First-principles data

lutetium oxychloride (LuOCl) [No. 129], on the lattice of LaOCl by LDA (remark: without LO-TO splitting) -> highest-frequency Γ mode without LO–TO splitting 461 cm-1
Cs2Nb2I3Br3 [Amm2], +0.5% biaxial strain in the (001) plane by LDA (remark: without LO-TO splitting) -> highest-frequency Γ mode without LO–TO splitting 294 cm-1
MgZnO2 [No. 26], +2% uniaxial strain along [100] by r2SCAN+D3(BJ) (remark: without LO-TO splitting) -> highest-frequency Γ mode without LO–TO splitting 566 cm-1
Ta2O5 [Cmmm], -1% biaxial strain in the (100) plane by PBE (remark: without LO-TO splitting) -> highest-frequency Γ mode without LO–TO splitting 850 cm-1